We ran r2SCAN meta-GGA on a MgGa2SiP4(102) slab in I-42m, #121 (slab: large) and found that its adsorption energy of H by the try's functional is -0.14 eV.

We ran r2SCAN+rVV10 on the rubidium gadolinium zinc selenide RbGdZnSe3 in Cmcm, #63 and found that its bulk modulus is 29 GPa.

When Rh2Se3 in R-3 is calculated with r2SCAN+rVV10, the density is 7.58 g/cm³, the energy above competing phases is 59 meV/atom, the cohesive energy is 4.41 eV/atom and the states at Fermi level is 0.25 per eV per atom.

When intermetallic Ta5Ag in Cmmm, #65 is calculated with r2SCAN meta-GGA, the density is 15.58 g/cm³, the energy above competing phases is 130 meV/atom, the cohesive energy is 6.99 eV/atom and the states at Fermi level is 0.81 per eV per atom.